First-principles data

Rh5Zn4Si (space group P4/mmm), (101) surface, 11.6 Å film
functional: optB86b-vdW
work function: 4.37 eV

La3Ir4P4 (space group Immm), neutral La vacancy (14-fold site), 33-atom cell
functional: r2SCAN
mean outward shift of the defect site's first shell of neighbours: -0.048 Å
largest shift of a host atom: 0.249 Å